First-principles data

Formula  System  Functional  Remark  Result
the reaction Al(CH3CH(CH2)CH3)(hfac)* → Al(CH3CH(CH2)CH3)* + hfac* on Al/Cu-terminated θ-CuAl2(101)  hfac: hexafluoroacetylacetonate  r2SCAN+rVV10//rev-vdW-DF2  the same calculation in rev-vdW-DF2 missed its lab check; the saddle has no imaginary mode on a rigid slab  activation barrier from the adsorbed reactant 1.40 eV
CCHCHCHC* dissociation into CHCHC* and CHC* on O-precovered Rh(211) (5.6 O/nm²)  1.07 nm² surface supercell  rev-vdW-DF2  this method missed its lab check on clean surfaces' barriers; the layer rearranges into a higher form than its reference, and a lower one may exist; the search may have missed a lower arrangement of the layer  activation barrier from the adsorbed reactant 1.66 eV; reverse activation barrier from the separately adsorbed products 0.96 eV; energy of the transition state less that on the clean surface, both relative to the gas 1.10 eV
reaction Al(CH3CH(CH2)CH3)3* → Al(CH3CH(CH2)CH3)2* + CH3CH(CH2)CH3* on Al/Ni-terminated NiAl(110) precovered with 1.8 acac per nm²  1.64 nm² cell, acac: acetylacetonate  r2SCAN+rVV10//rev-vdW-DF2  the same calculation in rev-vdW-DF2 missed its lab check on clean surfaces' barriers  activation barrier from the adsorbed reactant 0.25 eV; energy of the transition state relative to the gas-phase reactant -1.11 eV; energy of the transition state less that on the clean surface, both relative to the gas 0.22 eV
bond-breaking step Mo(CO)$_{2}$* → Mo(CO)* + CO* on the Mo/Si-terminated (110) slab of tetragonal MoSi$_{2}$  -  optB88-vdW//rev-vdW-DF2  the same calculation in rev-vdW-DF2 missed its lab check  activation barrier from the adsorbed reactant 0.63 eV
cleavage of AlI$_{3}$* into AlI$_{2}$* + I* on an Al$_{3}$Ti(110) slab terminated by Al and pre-covered by 8.6 CH$_{3}$ per nm²  1.4 nm² surface supercell  RPBE//rev-vdW-DF2  the layer has a lower arrangement that the search missed; the layer is metastable; only an estimate, as no saddle converged; the reactant is unbound in this method, so this means little  activation barrier from the adsorbed reactant 4.18 eV
surface reaction SiCl$_{2}$CH$_{3}$(a) → CH$_{3}$(a) + SiCl$_{2}$(a) on NiSi(010) terminated by both Ni and Si atoms (cell with b < a < c)  -  RPBE//rev-vdW-DF2  -  activation barrier from the adsorbed reactant 1.06 eV
IrO–acac bond cleavage in IrO(acac)*, leaving IrO* and acac*, on Ir(100)  acac: acetylacetonate  r2SCAN+rVV10//rev-vdW-DF2  the same calculation in rev-vdW-DF2 missed its lab check; the barrier may be too low, as DFT didn't follow the whole path  activation barrier from the adsorbed reactant 1.08 eV
CoCl$_{2}$* → CoCl* + Cl* on Co/Si-terminated CoSi(100) with 8.5 Cl/nm² preadsorbed  1.17 nm² surface supercell  optB88-vdW//rev-vdW-DF2  the same calculation in rev-vdW-DF2 missed its lab check on clean surfaces' barriers; the surface itself rearranges; the layer rearranges into a higher form than its reference, and a lower one may exist; an adsorbed state may be short-lived; the barrier may be too high, as the path starts above the reactants' lowest state; only an estimate, as no saddle converged  activation barrier from the adsorbed reactant 1.08 eV
decomposition of Al(CH$_{3}$)$_{3}$I* to Al(CH$_{3}$)$_{3}$* + I* over aluminum-terminated Al$_{3}$Ta(110) with preadsorbed carbon (8.6 atoms/nm²)  1.4 nm² surface supercell  optB88-vdW//rev-vdW-DF2  the same calculation in rev-vdW-DF2 missed its lab check on clean surfaces' barriers; the surface itself rearranges; the layer rearranges into a lower form than its reference; an adsorbate has partly split; the layer has a lower arrangement that the search missed; counts from the reactant's rearranged layer; may include a further rebuilding of the surface; the saddle is mainly another motion than the bond's breaking  activation barrier from the adsorbed reactant 0.21 eV
reaction CpH* → (Cp)* + H* on Si-terminated HfSi(210) (axes b < c < a)  -  rev-vdW-DF2  this method missed its lab check; the saddle is mainly another motion than the bond's breaking  activation barrier from the adsorbed reactant 0.39 eV; energy of the transition state relative to the gas-phase reactant -0.77 eV
splitting of CH$_{3}$C(C)CH* into CH$_{3}$CC* + CH* on the mixed aluminum/ruthenium-terminated RuAl(110) surface  -  RPBE//rev-vdW-DF2  -  activation barrier from the adsorbed reactant 0.83 eV
transfer of an H atom from adsorbed Mo((CH$_{3}$)$_{3}$CN)2(N(CH$_{3}$)$_{2}$)2 to the Mo(110) surface, giving Mo((CH$_{3}$)$_{3}$CN)2(CH$_{3}$NCH$_{2}$)(N(CH$_{3}$)$_{2}$)* + H*, with 14.3 Zn atoms per nm² already adsorbed  1.75 nm² surface supercell  rev-vdW-DF2  this method missed its lab check on clean surfaces' barriers  activation barrier from the adsorbed reactant 1.53 eV; energy of the transition state relative to the gas-phase reactant 0.34 eV
reaction Ru(Me-amd)2(CO)2* → Ru(Me-amd)2(CO)* + CO* on Ru(10-15) precovered with 5.9 CO per nm²  1.69 nm² cell, Me-amd: N,N'-dimethylacetamidinate  r2SCAN+rVV10//rev-vdW-DF2  the same calculation in rev-vdW-DF2 missed its lab check on clean surfaces' barriers; the saddle has no imaginary mode on a rigid slab  activation barrier from the adsorbed reactant 0.67 eV; energy of the transition state less that on the clean surface, both relative to the gas 0.38 eV
decomposition step of surface-bound cyclic C(CH$_{2}$CH$_{3}$)(SiI)CHCHCHCH to cyclic C(CH$_{2}$CH$_{3}$)(Si)CHCHCHCH plus adsorbed I on Co/Si-terminated CoSi$_{2}$(110)  -  optB88-vdW//rev-vdW-DF2  the same calculation in rev-vdW-DF2 missed its lab check  activation barrier from the adsorbed reactant 0.52 eV
decomposition of SiH$_{2}$I$_{2}$* to SiHI$_{2}$* + H* over silicon-terminated TaSi$_{2}$(10$\bar{1}$2) with preadsorbed fluorine (15.7 atoms/nm²)  1.53 nm² surface supercell  RPBE//rev-vdW-DF2  the surface itself rearranges; it may split as it lands; the layer has a lower arrangement that the search missed; the layer rearranges into a lower form than its reference; the search may have missed a lower arrangement of the layer; may include a further rebuilding of the surface; the reactant is unbound in this method, so this means little  activation barrier from the adsorbed reactant 1.61 eV
reaction Sc(acac)3* → Sc(acac)2* + acac* on Al/Sc-terminated Al3Sc(111) precovered with 4.9 CH3 per nm²  2.03 nm² cell, acac: acetylacetonate  r2SCAN+rVV10//rev-vdW-DF2  the same calculation in rev-vdW-DF2 missed its lab check on clean surfaces' barriers; DFT didn't follow the whole path  activation barrier from the adsorbed reactant 1.12 eV; energy of the transition state relative to the gas-phase reactant -0.50 eV
reaction Al(CH$_{3}$CH(CH$_{2}$)CH$_{3}$)2Br* → Al(CH$_{3}$CH(CH$_{2}$)CH$_{3}$)2* + Br* on Al-terminated D023-ZrAl$_{3}$(110)  -  RPBE//rev-vdW-DF2  a lower path, on which other bonds change too, may exist  activation barrier from the adsorbed reactant 0.17 eV; energy of the transition state relative to the gas-phase reactant -0.04 eV
the reaction CH3CH2CH2CH3* → CH3CH2CH2CH2* + H* on Al-terminated Ni2Al3(10-11)  -  rev-vdW-DF2  this method missed its lab check  activation barrier from the adsorbed reactant 1.16 eV; energy of the transition state relative to the gas-phase reactant 0.77 eV
surface decomposition of MoOI* to MoI* + O* on the Si termination of Mo$_{5}$Si$_{3}$(110)  -  r2SCAN+rVV10//rev-vdW-DF2  the same calculation in rev-vdW-DF2 missed its lab check  activation barrier from the adsorbed reactant 0.48 eV
reaction Al(CH3)* → Al* + CH3* on Al/Rh-terminated RhAl(110) precovered with 5.9 Al(CH3) per nm²  1.01 nm² surface supercell  RPBE//rev-vdW-DF2  the barrier may be too high, as the path starts above the reactants' lowest state; the saddle has no imaginary mode on a rigid slab  activation barrier from the adsorbed reactant 2.06 eV; energy of the transition state less that on the clean surface, both relative to the gas 1.69 eV
reaction Hf(MeCp)2(NH3)* → Hf(MeCp)(NH3)* + (MeCp)* on Hf/N-terminated HfN(100)  -  r2SCAN+rVV10//rev-vdW-DF2  the same calculation in rev-vdW-DF2 missed its lab check  activation barrier from the adsorbed reactant 0.75 eV
H-transfer step from adsorbed CH3N(C)CH2CNC to the Co(0001) surface, CH3N(C)CH2CNC* → CH3N(C)CHCNC* + H*  -  r2SCAN+rVV10//rev-vdW-DF2  the same calculation in rev-vdW-DF2 missed its lab check; its magnetic state may differ from rev-vdW-DF2's  activation barrier from the adsorbed reactant 0.89 eV
cleavage of SiCl$_{4}$* into SiCl$_{3}$* + Cl* on a NiSi$_{2}$(111) slab terminated by Si and pre-covered by 5.2 CH$_{2}$CHCH$_{2}$ per nm²  1.15 nm² surface supercell  optB88-vdW//rev-vdW-DF2  the same calculation in rev-vdW-DF2 missed its lab check on clean surfaces' barriers; the surface itself rearranges; the layer has a lower arrangement that the search missed; the search may have missed a lower arrangement of the layer; the barrier may be too low, as DFT didn't follow the whole path  activation barrier from the adsorbed reactant 2.13 eV
reaction Si3H8* → SiH3SiH2SiH2* + H* on Si-terminated IrSi(011) (axes b < a < c) precovered with 4.4 PF3 per nm²  1.57 nm² surface supercell  optB88-vdW//rev-vdW-DF2  the same calculation in rev-vdW-DF2 missed its lab check on clean surfaces' barriers  activation barrier from the adsorbed reactant 1.10 eV; reverse activation barrier from the separately adsorbed products 1.52 eV; energy of the transition state relative to the gas-phase reactant 0.53 eV
AlH(CH$_{3}$)* → AlH* + CH$_{3}$* on the Al/Cu-terminated η2-CuAl(001) surface, indexed with b < c < a  -  r2SCAN+rVV10//rev-vdW-DF2  the same calculation in rev-vdW-DF2 missed its lab check; the barrier may be too low, as DFT didn't follow the whole path  activation barrier from the adsorbed reactant 0.90 eV